According to PBEsol, Ni4Cu3 (space group I4/mmm) has a single-crystal elastic constant C13 of 170.1 GPa, a single-crystal elastic constant C33 of 256.4 GPa, a single-crystal elastic constant C44 of 119.9 GPa, a maximum local spin moment of 0.466 Bohr magnetons, a ν (Hill average) of 0.321 and an aggregate compressional wave velocity VP of 5.745 km s⁻¹.
According to r2SCAN, Co8Pt (space group I4/mmm) has a single-crystal elastic constant C13 of 166.2 GPa, a single-crystal elastic constant C33 of 286.2 GPa, a single-crystal elastic constant C44 of 147.7 GPa, a maximum local spin moment of 1.981 Bohr magnetons, a ν (Hill average) of 0.284 and an aggregate compressional wave velocity VP of 5.600 km s⁻¹.
According to PBEsol, ScIrFeB2 (space group I-4m2) has a single-crystal elastic constant C13 of 172.2 GPa, a single-crystal elastic constant C33 of 284.1 GPa, a single-crystal elastic constant C44 of 118.8 GPa, a maximum local spin moment of 1.094 Bohr magnetons, a ν (Hill average) of 0.303 and an aggregate compressional wave velocity VP of 6.128 km s⁻¹.
At the PBEsol level, Sc2TiIn (space group P4/mmm) shows a single-crystal elastic constant C13 of 73.45 GPa, a single-crystal elastic constant C33 of 93.24 GPa, a single-crystal elastic constant C44 of 78.95 GPa, a ν (Hill average) of 0.285, an aggregate compressional wave velocity VP of 5.128 km s⁻¹ and a transverse wave speed cT in a polycrystalline solid of 2.813 km s⁻¹.
According to r2SCAN, FeCoNi6 (space group P4/mmm) has a single-crystal elastic constant C13 of 172.8 GPa, a single-crystal elastic constant C33 of 297.9 GPa, a single-crystal elastic constant C44 of 137.6 GPa, a maximum local spin moment of 3.182 Bohr magnetons, an orbital magnetic moment of the most magnetic element of 0.051 Bohr magnetons and a ν (Hill average) of 0.295.
According to HSE03, Ti2Cd (space group P6_3/mmc) has a single-crystal elastic constant C13 of 39.03 GPa, a single-crystal elastic constant C33 of 225.3 GPa, a single-crystal elastic constant C44 of 35.79 GPa, a maximum local spin moment of 1.356 Bohr magnetons, a ν (Hill average) of 0.302 and an aggregate compressional wave velocity VP of 5.129 km s⁻¹.
At the r2SCAN level, HgAt2 (space group I-42d) shows a single-crystal elastic constant C13 of 7.92 GPa, a single-crystal elastic constant C33 of 13.55 GPa, a single-crystal elastic constant C44 of 7.56 GPa, a ν (Hill average) of 0.277, an aggregate compressional wave velocity VP of 1.397 km s⁻¹ and a transverse wave speed cT in a polycrystalline solid of 0.775 km s⁻¹.
At the PBEsol level, FeCo5Al4 (space group P4/mmm) shows a single-crystal elastic constant C13 of 155.7 GPa, a single-crystal elastic constant C33 of 272.8 GPa, a single-crystal elastic constant C44 of 150.7 GPa, a maximum local spin moment of 2.761 Bohr magnetons, a MCA energy (positive for easy-axis anisotropy) of 0.020 meV per atom and a uniaxial magnetocrystalline anisotropy constant Ku (positive for easy axis) of 0.287 MJ/m³.